Calculated properties

bare Al(100) following hydrogen adsorption, 0.8 × 10¹⁴ cm⁻² H added, reaction 1/2 H2(g) → H(surface), 1.27 nm² supercell / r2SCAN+rVV10 (remark: this method missed its lab check) / mean energy of reaction for building up this coverage from zero: 0.04 eV
(-111) surface of monoclinic HfO2, bare at first, after ligand exchange of 6.9 O per nm² at a ratio of 2 F per O, reaction O(surface) + 2 HF(g) → 2 F(surface) + H2O(g), 1.31 nm² supercell / RPBE//r2SCAN+rVV10 (remark: not checked against measurements) / mean energy of reaction for building up this coverage from zero: -1.34 eV / avg. reaction energy, initial coverage 5.3 nm⁻², final coverage as stated: -1.10 eV
bare Cu(110) following bromine adsorption, 1.4 × 10¹⁴ cm⁻² Br added, reaction HBr(g) → Br(surface) + 1/2 H2(g), 0.72 nm² supercell / r2SCAN+rVV10 (remark: this method missed its lab check) / mean energy of reaction for building up this coverage from zero: -1.83 eV
initially unpassivated, dimerized silicon (100) in the buckled p(2×2) structure, after taking up 5.1 HCl per nm² by adsorption, reaction HCl(g) → HCl(surface, split or whole), 1.18 nm² supercell / r2SCAN+rVV10 (remark: this method missed its lab check on metals; a rebuilt layer, which a real surface needn't reach) / mean energy of reaction for building up this coverage from zero: -2.30 eV / avg. reaction energy, initial coverage 3.4 nm⁻², final coverage as stated: -0.89 eV